DFT results

DFT-r2SCAN predicts that the (311) surface of rock-salt CrN (Fm-3m) has a surface energy of 2.76 J/m2.

DFT-r2SCAN gives the Al2Ge2Tm(10-11) surface (P63/mmc, hexagonal) a surface energy of 0.86 J/m2.

DFT-r2SCAN gives Co3Ni2W (P-62m, hexagonal) an energy of formation of 0.04 eV/atom.

HSEsol gives La6O6Se3Te2Zn2 (I-4m2, tetragonal) a volume of 21.2 Å³/atom.

r2SCAN+rVV10 gives RbSr5Cr8P8 (P4/mmm) a net moment of 0.00 μB/atom.

DFT-PBEsol predicts that the Ca3OZn(110) surface (Pm-3m, cubic) has a work function of 2.65 eV.

DFT-r2SCAN gives the NbRh3(0001) surface (P63/mmc, hexagonal) a surface energy of 2.51 J/m2.

DFT-r2SCAN gives Na2Ti6O11 (C2/m) a volume of 11.4 Å³/atom.